O-vacancy defect near the interface of an amorphous HfO<sub>2</sub> film on amorphous SiO<sub>2</sub>, 1.2 Å into the amorphous HfO2 from interface 1, total charge +2, reaction: H in the O vacancy + H on a nearby anion → the vacancy + H2 by HSE06 + transition-state theory with a kT/h prefactor (remark: one path at one site in one model; an end point may not be fully relaxed; may include a change elsewhere in the stack; the reactants have a lower arrangement; not checked against measurements) -> common logarithm of the forward rate coefficient in s⁻¹, with zero-point correction, at 125 °C 5.4, common logarithm of the forward rate coefficient in s⁻¹, with zero-point correction, at 400 °C 8.7
regular indium-oxygen bond near the interface of amorphous HfO<sub>2</sub> on amorphous InGaZn<sub>4</sub>O<sub>7</sub>, 0.7 Å into the amorphous InGaZn4O7 from interface 2, total charge 0, reaction: In-O + H2 → In-H + H-O by r²SCAN+rVV10 + transition-state theory with a kT/h prefactor (remark: one path at one site in one model; not checked against measurements) -> common logarithm of the forward rate coefficient in s⁻¹, with zero-point correction, at 125 °C -5.1, common logarithm of the forward rate coefficient in s⁻¹, with zero-point correction, at 400 °C 2.5, log10(k<sub>rev</sub>/s⁻¹) with zero-point energy correction at 125 °C -1.7, log10(k<sub>rev</sub>/s⁻¹) with zero-point energy correction at 400 °C 4.5
•Si≡N3 defect near the Si<sub>3</sub>N<sub>4</sub>/GaN(1-100) interface, 5.0 Å into the amorphous Si3N4 from interface 2, total charge 0, reaction: Si• + H2 → Si-H + H by HSE06 + transition-state theory with a kT/h prefactor (remark: one path at one site in one model; the bonds that change differ from those named; the released atom ends up bonded, not free; an end point may not be fully relaxed; not checked against measurements) -> common logarithm of the forward rate coefficient in s⁻¹, with zero-point correction, at 125 °C 9.5, common logarithm of the forward rate coefficient in s⁻¹, with zero-point correction, at 400 °C 11.1
silicon dangling bond with two N neighbors and one O neighbor, near the interface between Si(001) and Si<sub>4</sub>O<sub>5</sub>N<sub>2</sub>, 1.9 Å into the amorphous Si4O5N2 from interface 1, total charge 0, reaction: Si-H + H′2 → Si-H′ + HH′ by RPBE + transition-state theory with a kT/h prefactor (remark: one path at one site in one model; not checked against measurements) -> common logarithm of the forward rate coefficient in s⁻¹, with zero-point correction, at 125 °C -22.2, common logarithm of the forward rate coefficient in s⁻¹, with zero-point correction, at 400 °C -7.6, log10(k<sub>rev</sub>/s⁻¹) with zero-point energy correction at 125 °C -23.4, log10(k<sub>rev</sub>/s⁻¹) with zero-point energy correction at 400 °C -8.3